[ωB97X-D3(BJ)] gaseous La(iPr-fmd)3, name: tris(N,N'-diisopropylformamidinato)lanthanum: ZPE = 17.693 eV
[ωB97X-D3(BJ)] gaseous Ru(vtms)(CO)4⁺, doublet, cation of: tetracarbonyl(vinyltrimethylsilane)ruthenium: ZPE = 5.223 eV
[ωB97X-D3(BJ)] gaseous Cr(CO)5(NH3)⁻, doublet, in loosely held pieces, anion of: amminepentacarbonylchromium: ZPE = 2.094 eV
[ωB97X-D3(BJ)] gaseous TePhCl⁻, doublet, anion of: chloro(phenyl)tellurium: ZPE = 2.480 eV
[ωB97X-D3(BJ)] gaseous Co(MeCp)(chd)⁺, doublet, cation of: (1,3-cyclohexadiene)(methylcyclopentadienyl)cobalt: ZPE = 6.542 eV
[ωB97X-D3(BJ)] gaseous As(NEt2)2(OH)⁺, doublet, cation of: bis(diethylamino)(hydroxy)arsine: ZPE = 8.012 eV
[ωB97X-D3(BJ)] gaseous TiCl4(py), name: tetrachloro(pyridine)titanium: ZPE = 2.668 eV
[ωB97X-D3(BJ)] gaseous TiCl3(hfac), name: trichloro(hexafluoroacetylacetonato)titanium: ZPE = 1.979 eV
[ωB97X-D3(BJ)] gaseous NbCl5(C2H4), name: pentachloro(ethylene)niobium: ZPE = 1.674 eV
[ωB97X-D3(BJ)] gaseous AsCl2(hmds)⁻, doublet, anion of: (bis(trimethylsilyl)amino)dichloroarsine: ZPE = 6.325 eV
[ωB97X-D3(BJ)] gaseous Se(NHMe)(NEtMe), name: (ethylmethylamido)(methylamido)selenium: ZPE = 4.530 eV
[ωB97X-D3(BJ)] gaseous WF5(NiPr2)⁺, doublet, cation of: (diisopropylamido)pentafluorotungsten (remark: the ion is at best metastable): ZPE = 5.698 eV
[ωB97X-D3(BJ)] gaseous Mo(CO)5(PH3)⁻, doublet, in loosely held pieces, anion of: pentacarbonyl(phosphine)molybdenum: ZPE = 1.766 eV
[ωB97X-D3(BJ)] gaseous ZrH(iPr)3, name: hydridotriisopropylzirconium: ZPE = 7.711 eV
[ωB97X-D3(BJ)] gaseous Co(iPr-amd)2, name: bis(N,N'-diisopropylacetamidinato)cobalt: ZPE = 13.351 eV
[ωB97X-D3(BJ)] gaseous Hf(SiCl3)(NMe2)3⁻, doublet, anion of: tris(dimethylamido)(trichlorosilyl)hafnium: ZPE = 6.765 eV
[ωB97X-D3(BJ)] gaseous NbF5(SMe2)⁻, doublet, anion of: (dimethyl sulfide)pentafluoroniobium: ZPE = 2.398 eV
[ωB97X-D3(BJ)] gaseous CoCp(PF3), name: (cyclopentadienyl)(trifluorophosphine)cobalt: ZPE = 2.594 eV